According to DFT-r2SCAN, Tb5BiTe5 [C2/m, #12] has an electrical resistivity at 300 K of 35.1 uOhm cm.
At the DFT-r2SCAN level, Y2Zr2N3 (001) [C2/m, #12] shows a surface formation energy of 1.80 J/m2.
At the DFT-r2SCAN level, Cu2ZnSiSe2S2 [Pc] shows a bulk modulus B of 77 GPa.
According to DFT-r2SCAN, sulvanite Cu3NbTe4 (100) has a surface formation energy of 0.41 J/m2.
According to r²SCAN+rVV10, GeSbS [P-1] has an aa component of the lattice thermal conductivity tensor at room temperature (BTE with r2SCAN force constants) of 3.29 W/(m·K), a r2SCAN lattice thermal conductivity κL in the b direction at room temperature from the phonon Boltzmann equation of 8.36 W/(m·K), a lattice thermal conductivity along [001] at room temperature obtained by solving the BTE with r2SCAN force constants of 2.42 W/(m·K), a phonon mean free path at 50% cumulative lattice thermal conductivity at room temperature (BTE, r2SCAN) of 40.2 nm, an isotopically pure average lattice thermal conductivity at room temperature (r2SCAN, BTE) of 4.43 W/(m·K) and a Γ_4ph/Γ_total of heat-carrying phonons at room temperature (r2SCAN, BTE) of 14.2 %.
At the r²SCAN+rVV10 level, BaTeS3 (100) [Pnma, #62] shows a surface formation energy of 0.38 J/m2.
At the r²SCAN+rVV10 level, Cu2GeTeS2 [Imm2, #44] shows an enthalpy of formation of -0.30 eV per atom.
According to r²SCAN+U with independent particles and r²SCAN+U's gap, at long wavelengths, Ca2V3O8 [C2/m, #12] has an IPA birefringence Δn(0) in the static limit of 0.451 and a static refractive index in the independent-particle approximation of 2.33.
At the DFT-r2SCAN level, divanadium phosphide [Pnma, #62] shows a bulk modulus B of 219 GPa.
At the r²SCAN with the gap of HSE06, with independent particles level, double perovskite Mn2CrSbO6 shows a film extinction coefficient at 248 nm of 0.35 and a n (film, λ = 248 nm) of 2.49.
According to Boltzmann equation in the hybrid HSE06, calcium metatantalate [Pbcn, #60] has a ratio of coherences' conductivity κC to total lattice thermal conductivity at room temperature (Boltzmann equation, HSE06) of 10.20 %, a κL,max/κL,min at room temperature (HSE06, BTE) of 1.89, a κL along the lowest-κL direction (HSE06, 300 K) of 3.40 W/(m·K), a mean relative phonon linewidth at room temperature (BTE, HSE06) of 1.71 % and an orientationally averaged κph at room temperature from the BTE with HSE06 force constants of 4.45 W/(m·K).
At the r²SCAN+U level, CoAs2O6 [P-31m] shows a calculated density of 5.66 g/cm3 and an energy above the convex hull of competing phases of -58 meV atom⁻¹.
At the DFT-PBEsol level, YRuGa2 [Pnma, #62] shows a bulk modulus B of 119 GPa.
At the r²SCAN+U level, Na4Ni3Sb2O10 [C2/m, #12] shows a magnetic moment per atom of 0.00 μ_B/atom.
At the HSEsol level, Cs2Te3 [Cmc21] (remark: without LO-TO splitting) shows a top zone-centre optical mode of 176 cm-1.
At the r²SCAN+rVV10 level, HfRhGa [Pnma, #62] shows a calculated band gap of 0.00 eV.
At the Boltzmann equation in r²SCAN+U, with Ge's mass set to 28.1 level, spinel nickel germanate (temperature: 300, grain: 20, mass of: Ge, mass: 28.1) (remark: without scattering by spins) shows a b-axis κL at room temperature (r2SCAN+U, phonon BTE, one element's mass altered) of 33.82 W/(m·K), a c-axis lattice thermal conductivity at room temperature from the Boltzmann transport equation in r2SCAN+U with the atomic mass of one element modified of 33.82 W/(m·K) and a κl,avg (grain size 20 nm, T = 300 K, BTE/r2SCAN+U, mass of one species changed) of 6.94 W/(m·K).
At the r²SCAN, from the Fermi surface level, Y2AsS [R-3m, #166] shows an average plasma frequency of 4.93 eV.
At the DFT-r2SCAN level, the (110) surface of Hf2Pd3Zn [P4mm] shows a work function Φ of 4.40 eV.
According to DFT-r2SCAN, Zr6ZnO (1-12) [P-1, #2] has a surface formation energy of 1.61 J/m2.
According to DFT-r2SCAN, MgCu4In (311) [F-43m, #216] has a surface formation energy of 1.38 J/m2.
According to DFT-r2SCAN, Ba3In (100) [Pnma, #62] (remark: perhaps lowered by a distortion) has a surface formation energy of 0.36 J/m2.
According to PBE0, ZrGe2O6 [Pbcn, #60] has an Eg (PBE0) of 5.56 eV.
According to DFT-r2SCAN, Hf3AlC [Pm-3m, #221] has an enthalpy of formation of -0.54 eV per atom.